Calculated properties

With r²SCAN, of the electrons alone, at long wavelengths, we obtain for Ti₂UTeO₁₀ (C2/c) an optical index n of 2.196 and a n_max − n_min of 0.179.
Calculations on RbZr2(AsO4)3 (R-3c) with r²SCAN yield an E_form of -2.29 eV/atom.